| Crystal | Space group | System | Theory | Density of states N(E) averaged over approximately EF ± 0.4 eV [states/eV per atom] |
|---|---|---|---|---|
| BiCu7O12 | Im-3, No. 204 | neutral H interstitial (H_{i}), 40 atoms/cell | r²SCAN+D3(BJ) | 0.349 |